Computed values

With DFT-r2SCAN, we obtain for VTiSi4 (C2/m) a calculated band gap of 0.00 eV.